Calculated properties

compound & case & method & remark & log₁₀(k_TST/s⁻¹) per bond (80 °C, [etchant] = 1 M) \\
\hline
cleavage of the Si–Cl bond in Si(OH)3-Cl by aqueous HF & adduct-free direct pathway, 1 M etchant, 3 added explicit waters & ωB97M-V/C-PCM//B3LYP-D4 & this method missed its lab check; the change with temperature is unreliable & 4.0 \\
Si-O bond breaking by HF2⁻(aq) in SiO2 modeled as a SiF3-OSi(OH)F2 cluster & explicit solvation by 3 further H2O, 1 mol dm⁻³ etchant, by an associative mechanism & LC-ωPBE-D3(BJ)/SMD//B3LYP-D4 & this method missed its lab check; the change with temperature is unreliable & 8.5 \\